Computed values

Compound; Space group; Functional; Result
RhY2Ge2; C2/m; r²SCAN; density of states at the Fermi level 0.40 per eV per atom
CeNCl; P4/nmm; r²SCAN; calculated direct band gap 1.57 eV
CuPd2Zr; Pmmn; r²SCAN; density of states at the Fermi level 0.37 per eV per atom
LiCmW2O8; P-1; r²SCAN; "shortest W–O distance 1.75 angstrom; shortest Li–O distance 1.92 angstrom; minimum Cm–O interatomic distance 2.39 angstrom"
CuZr6O; P-1; r²SCAN; mean imaginary dielectric constant ε₂ due to interband transitions at wavelengths of 800 to 2500 nm 39
Na2CrPa2Se6; P-1; r²SCAN+rVV10; average volume per atom 27 Å³/atom
Ga2Ni5Sb; I4/mmm; r²SCAN; "volume-normalized absorption cross section of a small nanosphere in water (400–700 nm) 23 μm²/μm³; volume-normalized absorption cross section of a small nanosphere in water (700–1350 nm) 4.9 μm²/μm³"
BaPtAs2O8; C2/m; r²SCAN; "electron density-of-states effective mass 5.8 m_0; effective density of states at the conduction band edge at room temperature 3.5e+20 cm^-3; energy distance from the lowest conduction band to the next 0.56 eV; m_h* 2.4 m_0; DOS effective mass m*_DOS (holes) 4.3 m_0; effective DOS N_v (T = 300 K) 2.2e+20 cm^-3"